Computed values

Q: What does DFT (r2SCAN) give for rhombohedral Au2GeTe (R-3m) (remark: metallic, and in good metals electrons carry most of the heat)?
A: The bulk over shear modulus is 4.74, the longitudinal sound speed is 3.19 km/s, the transverse sound speed is 1.30 km/s, the mean sound speed is 1.47 km/s, the Debye temperature is 157 K and the minimum lattice thermal conductivity is 0.42 W/(m K).

Q: What does r2SCAN+rVV10 give for triclinic C10H14MnN8O2 (P-1)?
A: The log moment slope with log volume is -0.03 and the hydrostatic bulk modulus is 12.8 GPa.

Task: estimate the DFT (r2SCAN) result for Pt4Cu5Ag (Pmmm).
Answer: states at the Fermi level per eV per atom of its element (Pt 5d) 0.64, states at the Fermi level per eV per atom of its element (Cu 3d) 0.27 and states at the Fermi level per eV per atom of its element (Ag 4d) 0.044

Q: What does DFT (r2SCAN) give for tetragonal Ca2Cu3GaGe4 (P-4m2)?
A: The shear modulus is 42.5 GPa, the Young's modulus is 109 GPa, the Poisson ratio is 0.28, the density is 5.93 g/cm³, the hydrostatic bulk modulus is 83.8 GPa and the universal anisotropy index is 0.05.

Task: estimate the DFT (r2SCAN) result for tetragonal Y5PdCu4 (P4/mmm).
Answer: colour CIELAB (L*) 70, colour CIELAB (a*) 8, colour CIELAB (b*) 10 and colour CIELAB (C*) 12

Task: estimate the DFT (r2SCAN) result for tetragonal Ti3Cu2Ga (P4/mmm).
Answer: largest spin moment within a sphere 0.71 μB

Task: estimate the r2SCAN shifted to the HSE06 gap result for hexagonal Gd3ZnAlS7 (P6_3).
Answer: refractive index at long wavelengths 2.47, electronic permittivity 6.11, refractive index at 589 nm 2.60, birefringence at long wavelengths 0.056, birefringence at 589 nm 0.067 and Abbe number 16

Task: estimate the DFT (r2SCAN) result for CsCaH2F (P4/mmm).
Answer: volume 19.0 Å³ per atom